compound	symmetry	method	volume [Å³ per atom]
NiCo3TaZr	R3m	BEEF-vdW	13.4
ordered CuSnAsP0.5Sb0.5	P1	PET-OMat-S (machine-learned potential)	25.1